DFT results

[N12] BiMoSb (space group I4/mmm), +0.5% (001) biaxial strain: DOS within ~0.2 eV of EF = 0.577 states/eV per atom
[r²SCAN] C3NbTaTi (space group P-3m1): intrinsic resistivity at 300 K = 24.7 uOhm cm
[DD-RSH-CAM] carbon dioxide-I, P = 4 GPa: computed energy gap = 12.44 eV
[GGA-PBEsol] N4TiVW2 (space group Pmm2): formation enthalpy = -0.98 eV per atom